Calculated properties

antifluorite Mg2Ge, Br replacing Ge (Br_Ge), on 1 of 16 sublattice sites; optB88-vdW; calculated E_LUMO − E_HOMO 0.000 eV